## V2ReH in #119, (001) slab
r2SCAN results
surface energy: 2.63 J/m2